Compound  Symmetry  Functional  Computed band gap [eV]
AgAlSiSe4  I-4  HSE06  3.15